r²SCAN gives an O atom (bonded to 2 Ga and 1 Zn; 2.81 Å from the defect) at interstitial H (charge -1; as H on metal; nearest metals Zn at 1.6 Å, Ga at 1.7 Å, Zn at 3.0 Å, Zn at 3.2 Å and Ga at 3.3 Å) in amorphous InGaZnO4 (remark: such values missed their lab check; a learned potential made the glass; usually not the lowest form at this charge) a ¹⁷O quadrupolar coupling constant C_Q of 5.23 MHz and a quadrupole asymmetry parameter η of 0.59.
r²SCAN gives Li on Ir's site at the intrinsic stacking fault on (111) in Ir (space group Fm-3m) a lithium Bader net charge at the nearest site to the fault plane of 0.85 e, a nearest-neighbour distance of Li at the site closest to the fault plane of 2.696 Å, a Bader charge on Li in the bulk-like region far from the fault of 0.85 e, a shortest interatomic distance to Li at a site far from the fault of 2.696 Å and a relaxation volume Ω_rel in the bulk-like region distant from the fault of -2.7 Å^3.